Simulation summary

Task: estimate the transition-state theory on r²SCAN+rVV10 with PBEsol's prefactor result for a single Pt adatom at a close-packed step on the Rh(100) surface (remark: this method missed its lab check on barriers; the program warned about an electronic state; the slab's magnetism may be an artefact; the prefactor is assumed, and may be tenfold off).
Answer: rate per path of descending the step by exchange (25 °C) 8e-08 s⁻¹, rate per path of descending the step by exchange (100 °C) 0.00064 s⁻¹, rate per path of descending the step by exchange (250 °C) 18 s⁻¹ and rate per path of descending the step by exchange (400 °C) 5400 s⁻¹

Q: What does transition-state theory on RPBE with r²SCAN+rVV10's prefactor give for a single Co adatom at an A step (with a square microfacet) of Au(111) (remark: the same calculation in r2SCAN+rVV10 missed its lab check on barriers; the prefactor is assumed, and may be tenfold off; only a scale, as the barrier is under 3 kT)?
A: The rate per path of descending the step by exchange (25 °C) is 5.7e+11 s⁻¹, the rate per path of descending the step by exchange (100 °C) is 7.1e+11 s⁻¹, the rate per path of descending the step by exchange (250 °C) is 9.1e+11 s⁻¹ and the rate per path of descending the step by exchange (400 °C) is 1e+12 s⁻¹.